Formula  Case  Functional  Remark  ⁷¹Ga NMR quadrupolar coupling parameter C_Q [MHz]
InGaZnO4 in a low-density amorphous state at 4.75 g/cm³  Ga atom (bonded to 3 O; to 4 O without the defect; 1.73 Å from the defect) at an O vacancy (charge 0; the missing O was bonded to 2 Ga and 1 Zn; nearest metals Zn at 1.3 Å, Ga at 1.6 Å, Ga at 1.7 Å, Ga at 3.5 Å and In at 3.8 Å)  LAK on r2SCAN geometries  such values missed their lab check; a learned potential made the glass  14.0